Computed values

Within GGA-PBEsol, a neutral B interstitial in MgPt5Ag2 (C2/m) (32-atom cell) is found to have a N(E) within ~0.4 eV of EF of 0.610 states/eV per atom.

A V_Mg^{×} center (6-fold site) in Mg2GaAl3O8 (R3m, no. 160) (56-atom supercell, referenced to the pure elements) was studied in MACE-MPA-0+D3(BJ) (machine-learned potential), where its formation energy equals 8.19 eV.